Computed values

Compound & Symmetry & Method & Result \\
\hline
Ac2MoSbO8 & P-1 & r²SCAN+U & hole mass 4° off [1−11] 4.1 mₑ; hole mass 8° off [1−1−1] 14 mₑ \\
Pt2SnBi2 & P21/m & r²SCAN+rVV10 & σ_abs/V for a small spherical nanoparticle in water at λ = 400–700 nm 16 μm²/μm³; σ_abs/V for a small spherical nanoparticle in water at λ = 700–1350 nm 4.6 μm²/μm³ \\